First-principles data

Formula, Symmetry, Case, Theory, Remark, Result, experimental value
FeCoPt, C2/m, -, DFT (LDA), doubtful: it includes the strain energy of another functional's geometry, heat of formation 0.01 eV/atom, -
Ga4P3As, P-4m2, -, DFT (r2SCAN), -, lowest zone-centre optic mode frequency (negative when imaginary) 91.40 cm^-1, -
PZT 50/50 (Pb2ZrTiO6), Pmm2, initial symmetry Pm, DFT (PBE), -, energy relative to the Pmm2 phase 0.00 meV atom⁻¹, -
W2Mo2Se3Te5, P3m1, uniaxial [0001] strain of +2%, GLLB-SC, -, hole conductivity effective mass (directional harmonic mean) 0.719 m_e, -
germanium difluoride (GeF2), Fm-3m, -, DFT (PBEsol), without LO-TO splitting, highest-frequency Γ mode without LO–TO splitting 262 cm^-1, -
rutile-type ZrO2, P42/mnm, -, r2SCAN+rVV10, doubtful: it includes the strain energy of another functional's geometry, energy relative to the Pca21 phase 62.56 meV atom⁻¹, -
HfTaV4N6, P3m1, "ε_biax = -2.4% in the (10-10) plane, all other strains zero", SevenNet-0 (machine-learned potential), -, strain energy 20.87 meV atom⁻¹; average in-plane stress (σxx + σyy)/2 (tensile > 0) -16.82 GPa, -
ZnSiN2, P-6m2, at 3 GPa, PBE+D4, -, volume per atom 11.2 A^3/atom, -
Fe2O3, R-3c, "-3% biaxial strain in the (0001) plane, other dimensions held", DFT (PBE), -, electronic DOS in a window of about ±0.2 eV centered on the Fermi energy 0.760 states/eV per atom; spin polarization P close to the Fermi level -98.34 %; largest local magnetic moment (spin contribution) 0.948 Bohr magnetons; average in-plane stress (σxx + σyy)/2 (tensile > 0) -19.82 GPa, "unstrained Fe2O3 (hematite, R-3c): ordered moment = 4.9 μB (for Fe, bulk)"
Ru2CoAg, Pmmm, -, DFT (PBE), -, volume per atom 14.2 A^3/atom, -
MnFe4Co5, P2/m, -, MEAM (force field), -, lowest zone-centre optic mode frequency (negative when imaginary) 70.29 cm^-1, -
NbCrN2, P3m1, -, PET-OMat-S (machine-learned potential), -, bulk modulus 196 GPa, -